transition-state theory on rev-vdW-DF2//r²SCAN+rVV10 run on non-crystalline Al₂O₃ with 7.2 surface OH groups per square nanometer, MoOF4 adsorbed on a full inhibitor layer of bis(dimethylamino)dimethylsilane (bound by SiMe2(NMe2)2 + H* → SiC4H12N* + C2H7N; 1.8 per nm²), lateral cell area: 1.11 nm² (remark: not checked against measurements; one patch of a glass that a learned potential made; the slab has a lower form; with estimated vibrations) finished: activation energy for molecular desorption from the Arrhenius equation at 400 °C = 1.01 eV, log10[k_des,mol (s⁻¹)] at 250 °C = 7.8, log10[k_des,mol (s⁻¹)] at 400 °C = 10.0, log10[k_des,mol (s⁻¹)] at 550 °C = 11.4
transition-state theory on r²SCAN+rVV10 run on β-Si₃N₄(0001) slab with coverages of 6.0 nm⁻² for Si-H and 6.0 nm⁻² for NH, aniline adsorbed, lateral cell area: 1.50 nm² (remark: not checked against measurements) finished: activation energy for molecular desorption from the Arrhenius equation at 250 °C = 0.52 eV, log₁₀ of the Arrhenius prefactor for desorption of the intact molecule, in s⁻¹, at 250 °C = 16.9, log10[k_des,mol (s⁻¹)] at 150 °C = 10.7, log10[k_des,mol (s⁻¹)] at 250 °C = 11.9, log10[k_des,mol (s⁻¹)] at 350 °C = 12.7
transition-state theory on optB88-vdW//r²SCAN+rVV10 run on bare Mo(110), MoO2Cl2 adsorbed on a full inhibitor layer of butylamine (bound by BuNH2 → C4H10N* + ½ H2; 5.9 per nm²), 1.54 nm² cell (remark: not checked against measurements; it binds more strongly between the inhibitors; the adsorbed precursor is ionized, so this holds only at about one per cell; with estimated vibrations) finished: activation energy for molecular desorption from the Arrhenius equation at 400 °C = 0.64 eV, log10[k_des,mol (s⁻¹)] at 250 °C = 10.3, log10[k_des,mol (s⁻¹)] at 400 °C = 11.7, log10[k_des,mol (s⁻¹)] at 550 °C = 12.5
transition-state theory on optB88-vdW//r²SCAN+rVV10 run on non-crystalline SiO₂ with 4.1 surface OH groups per square nanometer, bis(dimethylamino)dimethylsilane adsorbed, lateral cell area: 1.45 nm² (remark: not checked against measurements; one patch of a glass that a learned potential made; the slab has a lower form) finished: activation energy for molecular desorption from the Arrhenius equation at 250 °C = 1.36 eV, log10[k_des,mol (s⁻¹)] at 150 °C = 3.9, log10[k_des,mol (s⁻¹)] at 250 °C = 7.0, log10[k_des,mol (s⁻¹)] at 350 °C = 9.1, log10[k_des,mol (s⁻¹)] at 450 °C = 10.6
transition-state theory on r²SCAN+rVV10 run on bare TiN(100), bis(cyclopentadienyl)ruthenium adsorbed on a full inhibitor layer of aniline (bound by aniline → C6H6N* + ½ H2; 4.5 per nm²), 1.78 nm² cell (remark: not checked against measurements; its electronic state is in doubt; with estimated vibrations) finished: activation energy for molecular desorption from the Arrhenius equation at 250 °C = 0.45 eV, log₁₀ of the Arrhenius prefactor for desorption of the intact molecule, in s⁻¹, at 250 °C = 16.3, log10[k_des,mol (s⁻¹)] at 150 °C = 10.9, log10[k_des,mol (s⁻¹)] at 250 °C = 12.0, log10[k_des,mol (s⁻¹)] at 350 °C = 12.6
transition-state theory on r²SCAN+rVV10 run on bare tungsten(110), MoOCl4 adsorbed on a full inhibitor layer of acetylacetone (enol) (bound by Hacac → C5H7O2* + ½ H2; 2.7 per nm²), less one molecule per cell,, lateral cell area: 1.48 nm² (remark: not checked against measurements; with estimated vibrations) finished: activation energy for molecular desorption from the Arrhenius equation at 400 °C = 5.98 eV, log₁₀ of the Arrhenius prefactor for desorption of the intact molecule, in s⁻¹, at 400 °C = 18.0, log10[k_des,mol (s⁻¹)] at 250 °C = -39.7, log10[k_des,mol (s⁻¹)] at 400 °C = -26.8, log10[k_des,mol (s⁻¹)] at 550 °C = -18.7
transition-state theory on r²SCAN+rVV10 run on bare ruthenium(0001), dicarbonyl(cyclopentadienyl)(ethyl)ruthenium adsorbed on a full inhibitor layer of acetylacetone (enol) (bound by Hacac → C5H7O2* + ½ H2; 2.5 per nm²), less one molecule per cell,, lateral cell area: 1.57 nm² (remark: not checked against measurements; it binds more strongly between the inhibitors; rates may be too high at low temperature; with estimated vibrations) finished: activation energy for molecular desorption from the Arrhenius equation at 250 °C = 0.81 eV, log₁₀ of the Arrhenius prefactor for desorption of the intact molecule, in s⁻¹, at 250 °C = 17.9, log10[k_des,mol (s⁻¹)] at 150 °C = 8.3, log10[k_des,mol (s⁻¹)] at 250 °C = 10.2, log10[k_des,mol (s⁻¹)] at 350 °C = 11.4
transition-state theory on r²SCAN+rVV10 run on non-crystalline HfO₂ with 6.7 surface OH groups per square nanometer, tetrakis(ethylmethylamido)hafnium adsorbed on a full inhibitor layer of butanethiol (bound by BuSH + OH* → C4H9S* + H2O; 3.3 per nm²), less one molecule per cell,, lateral cell area: 1.19 nm² (remark: not checked against measurements; one patch of a glass that a learned potential made; with estimated vibrations) finished: activation energy for molecular desorption from the Arrhenius equation at 250 °C = 1.03 eV, log₁₀ of the Arrhenius prefactor for desorption of the intact molecule, in s⁻¹, at 250 °C = 20.4, log10[k_des,mol (s⁻¹)] at 150 °C = 8.2, log10[k_des,mol (s⁻¹)] at 250 °C = 10.5, log10[k_des,mol (s⁻¹)] at 350 °C = 12.1
transition-state theory on rev-vdW-DF2//r²SCAN+rVV10 run on non-crystalline Ta₂O₅ with 4.7 surface OH groups per square nanometer, bis(2,4-dimethylpentadienyl)ruthenium adsorbed, lateral cell area: 1.27 nm² (remark: not checked against measurements; one patch of a glass that a learned potential made; the slab has a lower form) finished: activation energy for molecular desorption from the Arrhenius equation at 250 °C = 0.99 eV, log10[k_des,mol (s⁻¹)] at 150 °C = 6.5, log10[k_des,mol (s⁻¹)] at 250 °C = 8.8, log10[k_des,mol (s⁻¹)] at 350 °C = 10.3, log10[k_des,mol (s⁻¹)] at 450 °C = 11.4
transition-state theory on ωB97M-V//r²SCAN+rVV10 run on hydroxylated ZrO₂(1̄11) in the monoclinic phase, with 4.5 bridging OH/nm², MoO2Cl2 adsorbed on a full inhibitor layer of butanethiol (bound by BuSH + OH* → C4H9S* + H2O; 3.0 per nm²), less one molecule per cell,, lateral cell area: 1.33 nm² (remark: not checked against measurements; with estimated vibrations) finished: activation energy for molecular desorption from the Arrhenius equation at 400 °C = 2.47 eV, log10[k_des,mol (s⁻¹)] at 250 °C = -5.2, log10[k_des,mol (s⁻¹)] at 400 °C = 0.1, log10[k_des,mol (s⁻¹)] at 550 °C = 3.5
transition-state theory on r²SCAN+rVV10 run on a-WO₃ with 4.1 OH/nm² (W native oxide model), MoO2Cl2 adsorbed on a full inhibitor layer of ethanol (bound by EtOH + OH* → C2H5O* + H2O; 3.4 per nm²), less one molecule per cell,, lateral cell area: 1.46 nm² (remark: not checked against measurements; one patch of a glass that a learned potential made; with estimated vibrations) finished: activation energy for molecular desorption from the Arrhenius equation at 400 °C = 0.72 eV, log₁₀ of the Arrhenius prefactor for desorption of the intact molecule, in s⁻¹, at 400 °C = 17.9, log10[k_des,mol (s⁻¹)] at 250 °C = 10.9, log10[k_des,mol (s⁻¹)] at 400 °C = 12.4
transition-state theory on optB88-vdW//r²SCAN+rVV10 run on bare copper(100), MoF6 adsorbed, lateral cell area: 1.01 nm² (remark: not checked against measurements) finished: activation energy for molecular desorption from the Arrhenius equation at 250 °C = 1.27 eV, log10[k_des,mol (s⁻¹)] at 150 °C = 0.1, log10[k_des,mol (s⁻¹)] at 250 °C = 3.0, log10[k_des,mol (s⁻¹)] at 350 °C = 4.9, log10[k_des,mol (s⁻¹)] at 450 °C = 6.3